PBEsol run on zinc-blende AlP (space group F-43m), interstitial Mg, charge +2 finished: onsite force constant Φii of the magnesium atom along any direction = 9.5 eV/Å²